Calculated properties

Formula  System  Theory  Remark  Ir vacancy formation energy [eV]  Ir self-interstitial formation energy [eV]
Ir self-diffusion along the coincidence interface of Ir(111) with O-terminated α-quartz SiO2(0001)  periodic interface cell with 13:4 surface cells, 13.9° between the lattices, SiO2 strain -0.4% × -0.4%  GGA-PBEsol  the same calculation in r2SCAN missed its lab check; an idealized interface; metastable, as the host can rebuild around the defect  0.37  1.15